Calculated properties

Calculations on HfTi₂Sn (space group #47) with GAM yield a ΔE_f of -0.24 eV/atom.
Calculations on Ga5AlN4Sb2 (space group Pmm2) with HSE yield a ΔE_f of -0.15 eV/atom.
With DFT-LDA, we obtain for BaPbCdO₂Br₂ (space group #8) (remark: doubtful: it includes the strain energy of another functional's geometry) a ΔE_f of -1.84 eV/atom.
Calculations on InGa₃PSbAs₂ (space group #25) with DFT-LDA yield a ΔE_f of -0.24 eV/atom.
With SevenNet-l3i5 (machine-learned potential), we obtain for barium metatantalate (BaTa₂O₆) (space group #123) a ΔE_f of -2.95 eV/atom.
With HSE, we obtain for Y₂AsN (space group #123) a ΔE_f of -1.33 eV/atom.
With MACE-MPA-0 (machine-learned potential), we obtain for Mo₂RuNi (space group #123) a ΔE_f of 0.01 eV/atom.
Calculations on SrAgIn₂Sn (space group #107) with HSE (remark: doubtful: it includes the strain energy of another functional's geometry) yield a ΔE_f of -0.40 eV/atom.
Calculations on NaAuF₆ (space group #148) with vdW-DF-C09 yield a ΔE_f of -1.52 eV/atom.
Calculations on niobium monosulfide (NbS) (space group #187) with r²SCAN yield a ΔE_f of -1.09 eV/atom.
Calculations on Mg2CdZnO4 (space group I-42m) with DFT-LDA (remark: doubtful: it includes the strain energy of another functional's geometry) yield a ΔE_f of -2.21 eV/atom.
With GGA-PBEsol, we obtain for Ag₂Bi₂S₃Se (space group #5) a ΔE_f of -0.23 eV/atom.
Calculations on Ba2YAuO6 (space group Fm-3m) with HSE (remark: doubtful: it includes the strain energy of another functional's geometry) yield a ΔE_f of -2.13 eV/atom.
Calculations on Ti₂SSe₂Te (space group #156) with r2SCAN+D3(BJ) yield a ΔE_f of -1.25 eV/atom.
Calculations on MgPdInSn (space group P3m1) with GGA-PBEsol yield a ΔE_f of -0.36 eV/atom.
Calculations on AgCuHgSiS4 (space group I-4) with HSE yield a ΔE_f of -0.48 eV/atom.
Calculations on NaInAs2O7 (space group C2) with GGA-PBEsol yield a ΔE_f of -1.50 eV/atom.
Calculations on SrHfNiAs₂ (space group #119) with vdW-DF-cx yield a ΔE_f of -0.88 eV/atom.
With rev-vdW-DF2, we obtain for Nb₆SbAl (space group #200) (remark: doubtful: it includes the strain energy of another functional's geometry) a ΔE_f of -0.21 eV/atom.
With DFT-LDA, we obtain for BaSr2Mg2O5 (space group C2/m) a ΔE_f of -3.00 eV/atom.
Calculations on Cd₈S₃SeTe₄ (space group #156) with GGA-PBEsol yield a ΔE_f of -0.46 eV/atom.
With RPA@r2SCAN, we obtain for TiTaNiAu (space group #99) a ΔE_f of -0.31 eV/atom.
Calculations on Hg₃CdS₄ (space group #215) with GGA-PBEsol yield a ΔE_f of -0.31 eV/atom.
Calculations on BaSrCu2 (space group P4/mmm) with PET-MAD-S 1.6 (machine-learned potential) yield a ΔE_f of 0.10 eV/atom.